Calculated properties

Q: What does HISS give for NbCr3Al2C2 (P3m1) (-1% biaxial strain in the (0001) plane)?
A: The theoretical energy gap is 0.00 eV.

Q: What does HSE06+D3 give for CSe2 (No. 60) (P = 3 GPa)?
A: The theoretical density is 3.863 g/cm^3, the average nearest-neighbour interatomic distance is 1.683 Å and the shortest C nearest-neighbor distance is 1.683 Å.